Simulation summary

DFT-HSE06 run on CuCa₂Ge₂(010) (#12), 4.3 Å thick (remark: doubtful: it includes the strain energy of another functional's geometry) finished: surface energy γ = 1.04 J/m2
SevenNet-0 (machine-learned potential) run on InYSe₃(010) (#11), 8.3 Å thick finished: surface energy γ = 0.33 J/m2
PET-OMat-S (machine-learned potential) run on GaPt₆Ba₂As(112̄0) (#166), 13.4 Å thick finished: surface energy γ = 0.77 J/m2
r²SCAN+rVV10 run on Fe2P2O7 (C2/m), (010) surface, 11.9 Å film (remark: doubtful: the cells may differ in a second way, such as a distortion that only some of them made, so their differences needn't come from the stated change) finished: surface energy γ = 0.55 J/m2
DFT-r2SCAN run on Cd₅SSe₃Te(112̄0) (#160), 4.3 Å thick finished: surface energy γ = 0.28 J/m2
DFT-PBEsol run on Sc2InAlN4 (P4mm), (110) surface, 11.1 Å film finished: surface energy γ = 0.98 J/m2
r²SCAN+SOC run on Ru₃Sc₃Ge₂Si(101̄0) (#189), 17.9 Å thick (remark: doubtful: it includes the strain energy of another functional's geometry) finished: surface energy γ = 2.08 J/m2
BEEF-vdW run on Cu₄MnSc₅(110) (#123), 9.0 Å thick (remark: doubtful: it includes the strain energy of another functional's geometry) finished: surface energy γ = 1.26 J/m2
MACE-MPA-0 (machine-learned potential) run on YNi2Sb2 (P4/nmm), (100) surface, 6.5 Å film finished: surface energy γ = 0.74 J/m2
DFT-HSE06 run on Rh₅Ge₃(100) (#55), 10.8 Å thick (remark: doubtful: it includes the strain energy of another functional's geometry) finished: surface energy γ = 1.67 J/m2
DFT-r2SCAN run on RhAsP(001) (#14), 11.0 Å thick finished: surface energy γ = 1.26 J/m2
DFT-PBEsol run on CsHO(100) (#62), 11.0 Å thick finished: surface energy γ = 0.23 J/m2